Simulation summary

At the r2SCAN meta-GGA level, monoclinic potassium lithium gold oxide K2Li3AuO4 (C2/m, No. 12) shows a density of 4.66 g/cm³, a formation energy ΔEcp relative to the most competing phases of 43 meV/atom and a cohesive energy of the solid of 3.57 eV/atom.

At the r2SCAN meta-GGA level, Cs2SF6 (P4mm) shows a density of 3.75 g/cm³, a formation energy ΔEcp relative to the most competing phases of 65 meV/atom and a cohesive energy of the solid of 3.30 eV/atom.

According to GGA-PBE, rhombohedral Sc-Zn-In compound Sc2Zn3In (R-3m, No. 166) has a density of 5.96 g/cm³, a formation energy ΔEcp relative to the most competing phases of 56 meV/atom, a cohesive energy of the solid of 2.63 eV/atom and a density of states at the Fermi energy of 0.99 per eV per atom.

At the r²SCAN+U+rVV10 level, tetragonal Fe2OCl4·4H2O (P-42m, No. 111) shows a density of 1.98 g/cm³ and a formation energy ΔEcp relative to the most competing phases of 37 meV/atom.

Measurements on CsSnCl3 (P21/c) find a density of 3.46 g/cm³ (monoclinic, single crystal, X-ray density). At the r2SCAN meta-GGA level, monoclinic CsSnCl3 shows a density of 3.36 g/cm³, a formation energy ΔEcp relative to the most competing phases of -27 meV/atom and a cohesive energy of the solid of 3.23 eV/atom.

According to GGA-PBE, orthorhombic terbium ruthenium germanide TbRuGe (Pnma, No. 62) has a density of 9.69 g/cm³, a formation energy ΔEcp relative to the most competing phases of -20 meV/atom and a density of states at the Fermi energy of 0.80 per eV per atom.

At the GGA-PBE level, NaLiCl2 (Fd-3m) shows a density of 2.09 g/cm³, a formation energy ΔEcp relative to the most competing phases of 29 meV/atom and a cohesive energy of the solid of 3.22 eV/atom.

At the r2SCAN meta-GGA level, triclinic Hf3TaO7N (P1, No. 1) shows a density of 10.26 g/cm³, a formation energy ΔEcp relative to the most competing phases of 43 meV/atom and a cohesive energy of the solid of 7.66 eV/atom.

According to r2SCAN meta-GGA, trigonal manganese rhodium arsenide Mn2Rh3As (P-3m1, No. 164) has a density of 9.72 g/cm³, a cohesive energy of the solid of 4.73 eV/atom and a density of states at the Fermi energy of 0.31 per eV per atom.

At the GGA-PBE level, tetragonal yttrium titanium silicide YTiSi (P4/nmm, No. 129) shows a density of 4.43 g/cm³, a formation energy ΔEcp relative to the most competing phases of -8 meV/atom, a cohesive energy of the solid of 5.36 eV/atom and a density of states at the Fermi energy of 0.84 per eV per atom.

At the r²SCAN+rVV10 level, tetragonal rubidium copper gold bromide Rb2CuAuBr6 (I4/mmm, No. 139) shows a density of 5.02 g/cm³, a formation energy ΔEcp relative to the most competing phases of -5 meV/atom and a cohesive energy of the solid of 2.87 eV/atom.

According to r²SCAN+rVV10, BaPbP2S6 (P21) has a density of 4.06 g/cm³, a formation energy ΔEcp relative to the most competing phases of 5 meV/atom and a cohesive energy of the solid of 4.06 eV/atom.

At the r2SCAN meta-GGA level, hexagonal Lu-Cu-Al compound LuCuAl (P-62m, No. 189) shows a density of 8.22 g/cm³, a formation energy ΔEcp relative to the most competing phases of -70 meV/atom, a cohesive energy of the solid of 4.43 eV/atom and a density of states at the Fermi energy of 0.53 per eV per atom.

At the r2SCAN meta-GGA level, orthorhombic LiSiON (Pna21, No. 33) shows a density of 2.73 g/cm³, a formation energy ΔEcp relative to the most competing phases of 91 meV/atom and a cohesive energy of the solid of 5.42 eV/atom.

According to r²SCAN+rVV10, trigonal cesium lithium scandium bromide Cs2LiScBr6 (P-3m1, No. 164) has a density of 4.18 g/cm³, a formation energy ΔEcp relative to the most competing phases of -20 meV/atom and a cohesive energy of the solid of 3.66 eV/atom.

According to GGA-PBE, tetragonal Y3SbO4 (P4/mmm, No. 123) has a density of 5.01 g/cm³, a cohesive energy of the solid of 6.32 eV/atom and a density of states at the Fermi energy of 0.31 per eV per atom.